First-principles data

At the DFT-HSE06 level, Sr₃Al₂P₄ (space group C2/c, No. 15) shows a calculated band gap of 1.97 eV.

According to DFT-HSE06, CaCd(AsO₄)(OH) (space group C2/c, No. 15) has a calculated band gap of 4.54 eV.

According to DFT-HSE06, Zn₃W₃O₈ (space group R3m, No. 160) has a calculated band gap of 1.76 eV.

According to DFT-r2SCAN, BeGa₂SiN₄ (space group Pc, No. 7) has a calculated band gap of 4.14 eV.

According to DD-RSH-CAM with spin-orbit coupling, luzonite-type In₀.₂₅Ga₀.₇₅As has a calculated band gap of 0.93 eV. Measurements on In0.25Ga0.75As (alloy, F-43m) find a band gap of 1.18 eV (film, strained on GaAs, optical measurement).

At the DFT-r2SCAN level, ordered Mg₀.₄Zn₀.₆Te₀.₂S₀.₈ (space group P1, No. 1) shows a calculated band gap of 2.84 eV.

At the DFT-HSE06 level, YSbBr3 (space group P-3) shows a calculated band gap of 1.77 eV.

According to G0W0 with spin-orbit coupling, Ca₃PbSe₃S (space group Pm-3m, No. 221) has a calculated band gap of 0.71 eV.

At the DFT-HSE06 level, LiMg₁₀O₉(OH)F₂ (space group R-3m, No. 166) shows a calculated band gap of 6.41 eV.

At the DFT-HSE06 level, BiNi₂ScO₆ (space group R3, No. 146) shows a calculated band gap of 2.32 eV.

According to HSE06+D3, ordered Ge₀.₂₅Si₀.₇₅ (space group I-42d, No. 122) has a calculated band gap of 1.04 eV.

At the DFT (LDA) level, Mg₂V₂C (space group P-3m1, No. 164) shows a calculated band gap of 0.00 eV.

According to DFT-r2SCAN, VP₂O₆ (space group C2/c, No. 15) has a calculated band gap of 2.67 eV.

According to DFT-HSE06, Na3SbTe3 (space group P213) has a calculated band gap of 2.07 eV.

According to r2SCAN+U, Ba₆Mo₅BO₂₃ (space group P-1, No. 2) (spin-unpolarized) has a calculated band gap of 2.84 eV.

According to DFT-HSE06, Li4MgO3 (space group R-3m) has a calculated band gap of 6.86 eV.